* corundum-type indium(III) oxide, (10-11) facet, 9.2 Å film: HSE06@PBE conduction band minimum below the vacuum level 5.79 eV; vs observed: In2O3 (Ia-3): electron affinity 4.5 eV
* Cd2ZnCl6 (C2/m), sheet, 2 layers: PBE+D3(BJ) computed band-gap energy 3.86 eV
* Mg2ZnO3 (P-3m1), (10-10) facet, 5.2 Å film: DFT (PBE) (remark: doubtful: it includes the strain energy of another functional's geometry) E_surf 2.47 J/m2
* CaPd2Si2 (I4/mmm), Ge_Si, 1 in 10: DFT (PBE) density of states N(E) averaged over approximately E_F ± 0.4 eV 0.510 states/eV per atom
* Sc2InN3 (I4/mmm): r2SCAN meta-GGA elastic tensor component C44 150.0 GPa
* Sr2TiNbO6 (I4/m): MACE-MPA-0 (machine-learned potential) E_form -3.12 eV/atom
* α-AgF2 (Pbca), sheet, 2 layers: r2SCAN+D3(BJ) vacuum work function 6.98 eV
* cadmium thioaluminate (CdAl2S4) (I-4), Si_Al (site 1 of 2), 1 in 10: DFT-LDA computed width of the largest electronic gap close to E_F 2.709 eV, computed energy separation between the highest filled and lowest empty states 0.000 eV; vs observed: undoped CdAl2S4 (tetragonal, I-4): band gap 4.2 eV (approximate)
* SnGeO4 (Cmmm), V_Ge⁰, 24-atom cell: DFT (PBEsol) (remark: doubtful) computed width of the largest electronic gap close to E_F 1.393 eV
* tolbachite (CuCl2) (C2/m), sheet, 2 layers: PBE+D3(BJ) cleaving energy 0.22 J/m2
* Na2PtC2 (P-3m1): HSE06@PBE computed lowest direct band-gap energy E_dir 1.066 eV
* WIrO4 (Cmmm), (010) surface, 10.1 Å film: PET-MAD-S 1.6 (machine-learned potential) E_surf 1.06 J/m2